Simulation summary

With PBEsol, we obtain for iridarsenite (iridium diarsenide) a formation energy of -0.49 eV/atom. Calculations on ordered KCl0.6Br0.4 in Immm with PBEsol yield a formation energy of -1.94 eV/atom. Calculations on NaSi2N3 in Cmc21 with LDA (remark: doubtful: it includes the strain energy of another functional's geometry) yield a formation energy of -1.41 eV/atom. Calculations on niobium digermanide in P6222 with LDA (remark: doubtful: it includes the strain energy of another functional's geometry) yield a formation energy of -0.44 eV/atom. Experiment gives it a formation enthalpy of -0.301 eV/atom (298 K). With PBEsol, we obtain for B3 magnesium selenide a formation energy of -1.21 eV/atom. Experiment gives MgSe (rocksalt, Fm-3m) a formation enthalpy of -1.411 eV/atom (298 K). With PBEsol, we obtain for Al3GaTeSeS2 in P1 a formation energy of -0.56 eV/atom. Calculations on seifertite (silica) in Pbcn with PBEsol yield a formation energy of -2.77 eV/atom. In experiments on SiO2 (alpha quartz, P3121), the formation enthalpy is -910.94 kJ/mol, or -3.1471 eV/atom. Calculations on Ag3Cu2Cl5 in C2/m with MACE-MPA-0 (machine-learned potential) yield a formation energy of -0.51 eV/atom. Calculations on ordered Sn0.25Si0.25Ge0.5 in Cm with PET-OMAD-S (machine-learned potential) yield a formation energy of 0.04 eV/atom. With MACE-MPA-0+D3(BJ) (machine-learned potential), we obtain for Cd6SeTe5 in Cm a formation energy of -0.39 eV/atom. Calculations on Mg2ZnAl2Si3N8 in Pm with PBEsol yield a formation energy of -1.14 eV/atom. Calculations on HfZrVSe6 in P3m1 with PBE+D3(BJ) yield a formation energy of -0.81 eV/atom. With PBEsol, we obtain for ordered Cd0.75Hg0.25Se in Pc a formation energy of -0.46 eV/atom. With LDA, we obtain for BeCd4Se2Te3 in Cm (remark: doubtful: it includes the strain energy of another functional's geometry) a formation energy of -0.40 eV/atom. Calculations on a sheet of TaMoAs2I2 in Cm (1 layer thick) with PBE+D3(BJ) yield a formation energy of 0.02 eV/atom. With r2SCAN+D3(BJ), we obtain for Na3BSeS2 in C2/c a formation energy of -1.12 eV/atom.